First-principles data

Within PBEsol ΔSCF on r2SCAN geometries, the oxygen-oxygen pair (O_{i}–O_{i}) in c-Si (charge 0, atom: Si with 2 O at 1.62 Å and 2 Si at 2.30 Å, 1.6 Å from the defect) (remark: such values missed their lab check; one k-point can split like atoms by about 0.3 eV; the frozen core may make Si's shifts 10 to 20% too large; r2SCAN's shift here is over 25% off that measured for like bonds) is found to have a ΔBE(Si 2p) vs. defect-free bulk of 0.94 eV.

A Si atom (bonded to 4 Si at 2.35 to 2.42 Å; 1.3 Å from the defect's centre; 0.5 Å into the Si from the interface) at an O vacancy (charge 0; 0.6 Å into the amorphous SiO2 from the interface) in a stack of (110)Si/SiO2 structure was studied in PBEsol ΔSCF on HSE06 geometries (remark: atoms' shifts narrowly missed their lab check; one small model of the interface; the frozen core made Si's shifts 12% too large in test molecules), where its Si 2p chemical shift relative to the same atom in the absence of the defect equals -0.58 eV, its Si 2p ΔBE, initial-state part (with defect minus without, same atom) equals -0.34 eV and its final-state contribution to the Si 2p core-level shift relative to the same atom without the defect equals -0.24 eV.

A Si atom (bonded to 3 O at 1.64 to 1.68 Å and 1 N at 1.69 Å; bonded to the added N; at the interface) at an O vacancy with added N (charge -1; 0.9 Å into the amorphous InGaZnO4 from the interface) in a stack of amorphous SiO2 on amorphous InGaZnO4 was studied in PBEsol ΔSCF on HSE06 geometries (remark: atoms' shifts narrowly missed their lab check; one small model of the interface; the frozen core made Si's shifts 12% too large in test molecules), where its Si 2p chemical shift relative to the same atom in the absence of the defect equals -0.91 eV, its Si 2p ΔBE, initial-state part (with defect minus without, same atom) equals -0.75 eV and its final-state contribution to the Si 2p core-level shift relative to the same atom without the defect equals -0.16 eV.

Interstitial Ge in zinc-blende SiGe (F-43m) (an ordered alloy, charge 0, atom: Si with 4 Ge at 2.38 to 2.57 Å and 3 Si at 2.89 to 2.93 Å, part of the defect) was studied in HSE06 ΔSCF on r2SCAN geometries (remark: such values missed their lab check; metastable, as the same atoms form a lower defect; one k-point can split like atoms by about 0.3 eV; the frozen core may make Si's shifts 10 to 20% too large), where its ΔBE(Si 2p) vs. defect-free bulk equals -0.20 eV.